DFT results

| crystal | case | theory | SiF$_2$ center-of-mass kinetic energy along the surface normal at 13.3 fs [eV] | SiF$_2$ center-of-mass kinetic energy along the surface normal at 28.3 fs [eV] | SiF$_2$ center-of-mass kinetic energy along the surface normal at 47.8 fs [eV] | SiF$_2$ center-of-mass kinetic energy along the surface normal at 89.8 fs [eV] | SiF$_2$ center-of-mass kinetic energy along the surface normal at 269.8 fs [eV] | SiF$_2$ center-of-mass kinetic energy along the surface normal at 383.8 fs [eV] |
|---|---|---|---|---|---|---|---|---|
| H-capped Si$_{0.5}$Ge$_{0.5}$(100)-(2×1) surface (one H per dimer atom) in which 4.9 H per nm² have been exchanged for F | recoil ejection of SiF2 from the surface, single trajectory, recoil energy 5.502 eV, whole SiF$_2$ group kicked along the outward surface normal, 2 Si–Si bonds to the surface, group's Si atom 3.01 Å below the topmost atom, 1.22 nm² cell, 0 K | r2SCAN molecular dynamics | 4.68 | 3.05 | 1.42 | 0.09 | 0.06 | 0.07 |